Computed values

At the r²SCAN+rVV10 level, In1 S3 Sb1 in Pnma shows a Pugh ratio (K/G) of 1.84, a longitudinal wave speed c$_{L}$ of 3.63 km s⁻¹, a v$_{t}$ of 2.03 km s⁻¹, a mean sound speed of 2.26 km s⁻¹, a Debye temperature T$_{D}$ of 235 K and a minimum lattice thermal conductivity of 0.52 W/(m·K).